Calculated properties

A 2D sheet of gallium(III) arsenide was studied in PBE+D3(BJ) (remark: doubtful), where its density of states within about 0.2 eV of the Fermi level equals 0.104 states/eV per atom. NbWS3Se (space group P3m1, No. 156) (uniaxial ε_[11-20] = +2%, ε_⊥ = 0) was studied in PBE, where its density of states within about 0.2 eV of the Fermi level equals 0.449 states/eV per atom. Ag2CdSn intermetallic (space group P3m1, No. 156) was studied in PBE, where its density of states within about 0.2 eV of the Fermi level equals 0.350 states/eV per atom and its mean Fermi velocity equals 8.900 10⁵ m/s. Al4C2Sn (space group R3m) (at 8 GPa) was studied in PBE+D3(BJ), where its density of states within about 0.2 eV of the Fermi level equals 0.229 states/eV per atom. delta-WN (space group P-6m2) was studied in optB88-vdW, where its density of states within about 0.2 eV of the Fermi level equals 0.524 states/eV per atom and its mean Fermi velocity equals 6.916 10⁵ m/s. cubic perovskite SrNbO3 (space group Pm-3m) (-1.5% uniaxial strain along [110]) was studied in r²SCAN, where its density of states within about 0.2 eV of the Fermi level equals 0.246 states/eV per atom. Within PBE, Na6ZnCd2 intermetallic (space group C2/m, No. 12) is found to have a density of states within about 0.2 eV of the Fermi level of 0.480 states/eV per atom, a shear modulus (Hill average) of 6.40 GPa, a Young's modulus (Hill average) of 17.02 GPa, a Poisson's ratio (Hill average) of 0.330, a longitudinal speed of sound in a polycrystal of 3.032 km/s and a transverse speed of sound in a polycrystal of 1.527 km/s. Within PBEsol, zirconium iron antimonide (Zr3Fe4Sb2) (space group P-62m, No. 189) (uniaxially strained by +4.5% along [11-20]) (remark: doubtful: the average over energy may be far from the value at the Fermi level itself, and can even change the other way) is found to have a density of states within about 0.2 eV of the Fermi level of 0.814 states/eV per atom. Within r²SCAN, BaMg2Pb intermetallic (space group P4/mmm, No. 123) is found to have a density of states within about 0.2 eV of the Fermi level of 0.617 states/eV per atom and a mean Fermi velocity of 5.483 10⁵ m/s. Within r²SCAN, titanium iridium platinum silicide (TiIr2PtSi4) (space group Pm, No. 6) is found to have a density of states within about 0.2 eV of the Fermi level of 0.441 states/eV per atom. Within r²SCAN, WC-type niobium mononitride (space group P-6m2, No. 187) (uniaxial ε_[0001] = +1%, ε_⊥ = 0) is found to have a density of states within about 0.2 eV of the Fermi level of 0.077 states/eV per atom, an energy relative to the unstrained cell of 2.656 meV/atom and a uniaxial stress, positive in tension of 7.851 GPa. Within PBE, lead copper tungsten sulfide (Pb2CuWS6) (space group I4/m, No. 87) is found to have a density of states within about 0.2 eV of the Fermi level of 0.569 states/eV per atom. Within PBE+rVV10L, Mn2FeCo intermetallic (space group P4/mmm, No. 123) is found to have a density of states within about 0.2 eV of the Fermi level of 0.978 states/eV per atom, a spin polarisation near the Fermi level of 79.75 % and a largest spin moment on one atom of 2.771 μB. A sheet of NbO2 (+0.8% uniaxial strain along a shortest lattice vector) was studied in PW91 (remark: doubtful: the cells may differ in a second way, such as a distortion that only some of them made, so their differences needn't come from the stated change), where its density of states within about 0.2 eV of the Fermi level equals 0.682 states/eV per atom. ThRu2 intermetallic (space group Fd-3m, No. 227) was studied in PBEsol, where its density of states within about 0.2 eV of the Fermi level equals 1.199 states/eV per atom, its shear modulus (Hill average) equals 14.58 GPa, its Young's modulus (Hill average) equals 42.66 GPa, its elastic constant C11 equals 202.2 GPa, its elastic constant C12 equals 186.4 GPa and its elastic constant C44 equals 22.03 GPa. Within PBE, Si2CGe (space group R3m, No. 160) is found to have a density of states within about 0.2 eV of the Fermi level of 0.099 states/eV per atom. TaRu (space group P4/mmm) was studied in RPBE, where its density of states within about 0.2 eV of the Fermi level equals 1.016 states/eV per atom and its mean Fermi velocity equals 4.696 10⁵ m/s. AlMoN2 (space group P-3m1) (on the lattice of CrMoN2) was studied in revPBE, where its density of states within about 0.2 eV of the Fermi level equals 0.281 states/eV per atom and its mean Fermi velocity equals 6.185 10⁵ m/s. Co3Cu3Sn2 intermetallic (space group R-3m, No. 166) was studied in PBEsol, where its density of states within about 0.2 eV of the Fermi level equals 1.074 states/eV per atom, its spin polarisation near the Fermi level equals -62.03 % and its largest spin moment on one atom equals 1.624 μB. Within revTPSS, Ge2BiGaSe5 (space group P3m1, No. 156) is found to have a density of states within about 0.2 eV of the Fermi level of 0.316 states/eV per atom. Within r²SCAN, PbSi2CGe2 (space group P3m1, No. 156) is found to have a density of states within about 0.2 eV of the Fermi level of 0.259 states/eV per atom. Within PBEsol, zirconium molybdenum nitride (ZrMo2N3) (space group Immm, No. 71) is found to have a density of states within about 0.2 eV of the Fermi level of 0.633 states/eV per atom. TiTaRu4 intermetallic (space group F-43m, No. 216) was studied in WC, where its density of states within about 0.2 eV of the Fermi level equals 1.280 states/eV per atom. TaMnNiAl (space group F-43m) (on the lattice of TaMnIrAl) was studied in LDA, where its density of states within about 0.2 eV of the Fermi level equals 0.800 states/eV per atom, its mean Fermi velocity equals 2.838 10⁵ m/s and its largest spin moment on one atom equals 0.000 μB. Within PBEsol, Nb3Al5 intermetallic (space group Pmmm, No. 47) (+1.5% (001) biaxial strain) is found to have a density of states within about 0.2 eV of the Fermi level of 0.543 states/eV per atom and a mean in-plane stress, positive in tension of 2.811 GPa. Within PBEsol, hcp gold (space group P63/mmc, No. 194) is found to have a density of states within about 0.2 eV of the Fermi level of 0.305 states/eV per atom, a mean Fermi velocity of 12.78 10⁵ m/s, a shear modulus (Hill average) of 30.06 GPa, a Young's modulus (Hill average) of 85.26 GPa, an elastic constant C11 of 222.3 GPa and an elastic constant C12 of 167.1 GPa. In experiments on Au (Fm-3m), the shear modulus is 27.9 GPa (polycrystal, cast block, average over directions, torsion). In experiments on Au (fcc, Fm-3m), the Young's modulus is 81 GPa (293 K). A 2D sheet of Nb2S3Se (under an in-plane biaxial strain of +1.2%) was studied in PBE, where its density of states within about 0.2 eV of the Fermi level equals 0.890 states/eV per atom, its energy relative to the unstrained cell equals 3.903 meV/atom and its mean in-plane stress, positive in tension equals 1.522 N/m. Be2CGe (space group P63/mmc, No. 194) was studied in PBEsol, where its density of states within about 0.2 eV of the Fermi level equals 0.256 states/eV per atom. Within r²SCAN, WMo2Al intermetallic (space group Ama2, No. 40) (uniaxially strained by -1.2% along [001]) is found to have a density of states within about 0.2 eV of the Fermi level of 0.425 states/eV per atom, an energy relative to the unstrained cell of 2.280 meV/atom and a uniaxial stress, positive in tension of -3.954 GPa. zinc blende SnGe (at 1 gigapascals) was studied in PBEsol, where its density of states within about 0.2 eV of the Fermi level equals 0.037 states/eV per atom. Ni2PAsSe6 (space group Cm, No. 8) was studied in PBE, where its density of states within about 0.2 eV of the Fermi level equals 0.715 states/eV per atom. platinum tungsten selenide (PtWSe4) (space group P3m1, No. 156) was studied in GFN1-xTB (tight binding), where its density of states within about 0.2 eV of the Fermi level equals 0.401 states/eV per atom.